Simulation summary

Al₂Ni₅ in R3̄m, rhombohedral was studied in EAM (force field), where its GH equals 35.92 GPa, its E_VRH equals 97.85 GPa, its C11 equals 203.9 GPa, its C12 equals 90.67 GPa, its C13 equals 62.83 GPa and its C33 equals 223.7 GPa.
Ga₂Ir₃B in Pmm2, orthorhombic was studied in PET-OMat-S (machine-learned potential), where its GH equals 82.97 GPa, its E_VRH equals 221.6 GPa, its Poisson's ratio (Voigt–Reuss–Hill average) equals 0.336, its vL (polycrystal) equals 4.751 km s⁻¹, its speed of sound (shear waves, polycrystal) equals 2.363 km s⁻¹ and its Debye temperature (elastic) equals 331.2 K.
Within PBEsol, TiGeO4 in I-4m2 is found to have a GH of 69.70 GPa, an E_VRH of 186.6 GPa, a largest normal-mode wavenumber at the simulation cell's Brillouin-zone center of 809.7 1/cm, a mixing energy relative to TiO₂ and GeO₂ in the I41/amd structure of 11.16 meV per atom, a Poisson's ratio (Voigt–Reuss–Hill average) of 0.339 and a vL (polycrystal) of 7.864 km s⁻¹.
Within PET-OMat-S (machine-learned potential), FeLiCl₆ in P1̄, triclinic is found to have a GH of 5.68 GPa, an E_VRH of 15.01 GPa, a largest normal-mode wavenumber at the simulation cell's Brillouin-zone center of 324.1 1/cm, a Poisson's ratio (Voigt–Reuss–Hill average) of 0.321, a vL (polycrystal) of 2.911 km s⁻¹ and a speed of sound (shear waves, polycrystal) of 1.494 km s⁻¹.
ordered Ta₂.₅Nb₀.₅N₅ in Amm2, orthorhombic was studied in PET-OMat-S (machine-learned potential), where its GH equals 97.43 GPa, its E_VRH equals 256.2 GPa, its largest normal-mode wavenumber at the simulation cell's Brillouin-zone center equals 864.1 1/cm, its mixing energy relative to Ta₃N₅ and Nb₃N₅ in the Cmcm structure equals 2.340 meV per atom, its Poisson's ratio (Voigt–Reuss–Hill average) equals 0.315 and its vL (polycrystal) equals 6.315 km s⁻¹.
Within MACE-MPA-0 (machine-learned potential), WIr₃O₈ in Immm, orthorhombic is found to have a GH of 80.38 GPa, an E_VRH of 218.4 GPa, a largest normal-mode wavenumber at the simulation cell's Brillouin-zone center of 659.5 1/cm, a Poisson's ratio (Voigt–Reuss–Hill average) of 0.359, a vL (polycrystal) of 5.815 km s⁻¹ and a speed of sound (shear waves, polycrystal) of 2.730 km s⁻¹.
AgZnZr in P4/nmm, tetragonal was studied in MACE-MPA-0 (machine-learned potential), where its GH equals 30.13 GPa, its E_VRH equals 80.91 GPa, its C11 equals 115.0 GPa, its C12 equals 58.16 GPa, its C13 equals 80.09 GPa and its C33 equals 106.0 GPa.
TlNa₄I₅ in Immm, orthorhombic was studied in PET-MAD-S 1.6 (machine-learned potential), where its GH equals 8.55 GPa, its E_VRH equals 22.02 GPa, its Poisson's ratio (Voigt–Reuss–Hill average) equals 0.288, its vL (polycrystal) equals 2.562 km s⁻¹, its speed of sound (shear waves, polycrystal) equals 1.399 km s⁻¹ and its Debye temperature (elastic) equals 141.5 K.
W₃Ta in Immm, orthorhombic was studied in PET-OMAD-S (machine-learned potential), where its GH equals 100.7 GPa, its E_VRH equals 268.0 GPa, its Poisson's ratio (Voigt–Reuss–Hill average) equals 0.331, its vL (polycrystal) equals 4.596 km s⁻¹, its speed of sound (shear waves, polycrystal) equals 2.311 km s⁻¹ and its Debye temperature (elastic) equals 305.4 K.
LaAgMgGa4 in P4/mmm was studied in PET-OMAD-S (machine-learned potential), where its GH equals 32.12 GPa, its E_VRH equals 82.13 GPa, its C11 equals 104.2 GPa, its C12 equals 23.46 GPa, its C13 equals 45.24 GPa and its C33 equals 131.9 GPa.
AlCo₄Nb in F4̄3m, cubic was studied in MACE-MPA-0 (machine-learned potential), where its GH equals 69.44 GPa, its E_VRH equals 187.0 GPa, its C11 equals 279.6 GPa, its C12 equals 164.1 GPa, its C44 equals 78.53 GPa and its Poisson's ratio (Voigt–Reuss–Hill average) equals 0.346.
Within PBEsol, Ti₂Si₃C₅ in Imm2, orthorhombic is found to have a GH of 92.98 GPa, an E_VRH of 240.7 GPa, a Poisson's ratio (Voigt–Reuss–Hill average) of 0.294, a vL (polycrystal) of 9.515 km s⁻¹ and a speed of sound (shear waves, polycrystal) of 5.137 km s⁻¹.
Within PET-OMAD-S (machine-learned potential), GaB2N2P in I-4m2 is found to have a GH of 136.9 GPa, an E_VRH of 335.1 GPa, a C11 of 383.0 GPa, a C12 of 50.03 GPa, a C13 of 144.3 GPa and a C33 of 395.7 GPa.
Within PBEsol, SnHfS₄ in Pnc2, orthorhombic is found to have a GH of 28.07 GPa, an E_VRH of 75.50 GPa, a largest normal-mode wavenumber at the simulation cell's Brillouin-zone center of 372.6 1/cm, a mixing energy relative to SnS₂ and HfS₂ in the Pbcn structure of 10.66 meV per atom, a Poisson's ratio (Voigt–Reuss–Hill average) of 0.345 and a vL (polycrystal) of 4.685 km s⁻¹.
Mo₃VZr₂N₆ in P312, trigonal was studied in PET-OMat-S (machine-learned potential), where its GH equals 181.1 GPa, its E_VRH equals 449.1 GPa, its C11 equals 455.9 GPa, its C12 equals 168.5 GPa, its C13 equals 178.5 GPa and its C33 equals 663.9 GPa.
ordered PbCdS₁.₅Se₀.₅ in R3̄m, rhombohedral was studied in LDA, where its GH equals 32.66 GPa, its E_VRH equals 85.37 GPa, its C11 equals 113.6 GPa, its C12 equals 51.80 GPa and its C13 equals 56.38 GPa.